LAK on r²SCAN geometries gives an In atom (with a share of the trapped electrons; neighbours O at 2.22, 2.23 and 2.26 Å; nearest metal Zn at 2.87 Å; 4.03 Å from the defect) at an O vacancy holding one H (charge -1; as H on metal; the missing O was bonded to 4 Zn; nearest metals Zn at 1.7 Å, Zn at 1.8 Å, Zn at 2.3 Å, Zn at 3.2 Å and Zn at 3.4 Å) in amorphous oxide of In and Zn in the atomic ratio 1:2 (remark: such values missed their lab check, which had only other elements; a learned potential made the glass; it may ionize in a larger cell; metals trap two of the electrons, and in HSE06 such forms are almost never as stable as charge +1; includes a lasting rearrangement of the glass; the sign means little, as η is near 1) a quadrupole coupling C_Q of ¹¹⁵In of -247 MHz and a field-gradient asymmetry η of 0.86. r2SCAN meta-GGA gives an In atom (bonded to 5 O; 3.60 Å from the defect) at interstitial H (charge +1; as a hydroxyl; nearest metals Ga at 2.5 Å, Ga at 2.5 Å, Ga at 3.3 Å, Zn at 3.4 Å and Ga at 3.5 Å) in amorphous multicomponent oxide with In, Ga and Zn cations in a mole ratio of 1:3:2 (remark: such values missed their lab check, which had only other elements; a learned potential made the glass) a quadrupole coupling C_Q of ¹¹⁵In of -141 MHz and a field-gradient asymmetry η of 0.80. r2SCAN meta-GGA gives an In atom (bonded to 6 O at 2.11 to 2.35 Å) in amorphous oxide of In and Ga in the atomic ratio 1:5 (pristine, quenched model 4) (remark: such values missed their lab check, which had only other elements; a learned potential made the glass) a quadrupole coupling C_Q of ¹¹⁵In of 177 MHz and a field-gradient asymmetry η of 0.41. HSE06 on r²SCAN geometries predicts that an In atom (bonded to 5 O and 1 H; to 5 O without the defect; 2.20 Å from the defect) at interstitial H (charge -1; as H on metal; nearest metals In at 1.9 Å, In at 2.2 Å, Ga at 2.9 Å, Zn at 2.9 Å and In at 3.1 Å) in amorphous multicomponent oxide with In, Ga and Zn cations in a mole ratio of 10:1:1 (remark: such values missed their lab check, which had only other elements; a learned potential made the glass; usually not the lowest form at this charge) has a quadrupole coupling C_Q of ¹¹⁵In of -196 MHz.